Crystal	Symmetry	Functional	CIELAB lightness	a* value	b* coordinate in CIELAB colour space	C*<sub>ab</sub>
Rh-Pd-Au-Sn compound RhPdAuSn	F-43m, #216	r²SCAN	76	2	8	8